Computed values

| compound | method | remark | result |
|---|---|---|---|
| Si0.75Al0.25O0.805N0.714 glass | DFT (r2SCAN) | a learned potential made the glass | dielectric constant κ (static) 7.05 |
| (Al2O3)0.59(Ta2O5)0.32(La2O3)0.09 glass | r2SCAN+rVV10 | a learned potential made the glass | ρ 5.554 g/cm3; tensile modulus 127 GPa; avg. CN of cations 5.22; average bond length d_avg 1.966 Å; formation energy per atom -3.21 eV per atom |
| (Nb2O5)0.439(TiO2)0.561 glass | r2SCAN+rVV10 | a learned potential made the glass | ρ 4.299 g/cm3; tensile modulus 84.3 GPa; avg. CN of cations 5.56; average bond length d_avg 1.941 Å; formation energy per atom -3.00 eV per atom |
| Ge27As33Te40 glass | r2SCAN with HSE06's shift | a learned potential made the glass; this method failed a lab check: Tauc gap, between like materials | calculated optical gap E_opt from Tauc extrapolation 0.542 eV |
| (HfO2)0.324(La2O3)0.156(SiO2)0.289(ZrO2)0.231 glass | DFT (r2SCAN) | a learned potential made the glass | dielectric constant κ (static) 17.1 |
| (HfO2)0.62(SiO2)0.38 glass | r2SCAN+rVV10 | a learned potential made the glass | ρ 6.748 g/cm3; tensile modulus 102 GPa; avg. CN of cations 5.43; average bond length d_avg 1.975 Å; formation energy per atom -3.40 eV per atom |
| a-AlNbOx (Al:Nb = 56:44) | r2SCAN with HSE06's shift | a learned potential made the glass | calculated optical gap E_opt from Tauc extrapolation 4.50 eV; index of refraction at 633 nm 1.938 |
| (TiO2)0.773(Al2O3)0.147(La2O3)0.08 glass | DFT (r2SCAN) | a learned potential made the glass | dielectric constant κ (static) 24.3 |